SnGeSi4 in No. 156, +1.5% strain along [1-100], no Poisson relaxation / DFT-PBE / avg. NN distance rNN 2.432 Å / minimum first-shell coordination distance d_min of Sn 2.544 Å / distance from Sn to its farthest first-shell neighbor 2.631 Å